We ran HSE06 hybrid DFT on a (010)-oriented surface of NaO (disodium peroxide) (Immm) (film thickness 9.7 Å) and found that its mean distance to the closest neighbouring atom is 1.881 Å, its separation of the film's two opposite outermost atomic planes is 8.441 Å and its shortest interatomic distance d_min is 1.499 Å.
We ran DFT (PBEsol) on a (11-20)-oriented TaCo2NiSi5 surface (P3m1) (film thickness 5.7 Å) and found that its mean distance to the closest neighbouring atom is 2.279 Å, its separation of the film's two opposite outermost atomic planes is 4.099 Å and its shortest interatomic distance d_min is 2.245 Å.
We ran r2SCAN meta-GGA on a (110)-oriented HgSnBi2 surface (Fm-3m) (film thickness 13.5 Å) and found that its mean distance to the closest neighbouring atom is 3.171 Å, its separation of the film's two opposite outermost atomic planes is 12.20 Å and its shortest interatomic distance d_min is 3.088 Å.
When a (010)-oriented MgZn6Ga2 surface (Immm) (film thickness 7.4 Å) is calculated with r2SCAN meta-GGA, the mean distance to the closest neighbouring atom is 2.549 Å, the separation of the film's two opposite outermost atomic planes is 8.081 Å and the shortest interatomic distance d_min is 2.453 Å.
When the (100) surface of Pd5Sn (C2/m) (8.3 Å film) is calculated with r2SCAN meta-GGA, the mean distance to the closest neighbouring atom is 2.717 Å, the separation of the film's two opposite outermost atomic planes is 6.797 Å and the shortest interatomic distance d_min is 2.693 Å.
When a (11-20)-oriented ordered W0.75Mo0.25C surface (P-6m2) (film thickness 7.2 Å) is calculated with r2SCAN meta-GGA, the mean distance to the closest neighbouring atom is 2.116 Å, the separation of the film's two opposite outermost atomic planes is 5.634 Å and the shortest interatomic distance d_min is 2.032 Å.
When a (11-20)-oriented CaNbO3 surface (R3c) (film thickness 11.1 Å) is calculated with r2SCAN meta-GGA, the mean distance to the closest neighbouring atom is 2.034 Å, the separation of the film's two opposite outermost atomic planes is 10.32 Å and the shortest interatomic distance d_min is 1.859 Å.
When a thin (100)-oriented layer of CaRuCuSi2 (thickness ≈ 8 Å, Sr substituted for the outermost Ca) is calculated with DFT (PBEsol), the mean distance to the closest neighbouring atom is 2.459 Å, the thickness d from the bottommost to the topmost atom is 6.516 Å and the distance from a substituted site to the nearest host atom in the film is 3.184 Å.